According to SevenNet-0 (machine-learned potential), YScIn4Al2N8 [Fmm2] (remark: doubtful: the cell and its end members may not have kept one structure) has an energy of mixing from ScIn2AlN4 and YIn2AlN4 in the Pmm2 structure of 1.977 meV/atom.